First-principles data

| formula | space group | system | method | average outward displacement of the defect's nearest neighbors [Å] | maximum atomic displacement in the host lattice [Å] |
|---|---|---|---|---|---|
| Ti3CN2 | I4/mmm | neutral Ti vacancy (next to 4 C and 2 N), 30-atom cell | DFT-r2SCAN | 0.053 | 0.100 |
| InGaZnO4 | R3m | neutral Ga-on-In antisite, 28-atom cell | DFT-PBEsol | -0.124 | 0.127 |
| ordered Ge$_{0.5}$Si$_{0.5}$O$_2$ | Pmn2$_1$, orthorhombic | Si$_\text{Ge}$[0] center, 48 atoms/cell | DFT-PBEsol | -0.074 | 0.086 |
| CsNaH$_2$O$_2$ | Pm, monoclinic | V$_\text{O}$[0] center (6-fold site), 48 atoms/cell | DFT-PBE | -1.169 | 1.179 |
| Li2TiF6 | P42/mnm | neutral F vacancy (site 1 of 2), 36-atom cell | DFT-PBE | 0.288 | 0.375 |
| TiNbC$_2$ | P4/mmm, tetragonal | V$_\text{C}$[0] center (next to 4 Nb and 2 Ti), 32 atoms/cell | DFT-PBEsol | 0.098 | 0.100 |
| rutile stannic oxide | - | V$_\text{O}$[0] center, 24 atoms/cell | DFT-PBE | -0.046 | 0.072 |
| LiAlSn$_2$O$_6$ | R3, rhombohedral | Li$_\text{Sn}$[0] center (site 1 of 2), 40 atoms/cell | DFT-PBEsol | 0.069 | 0.350 |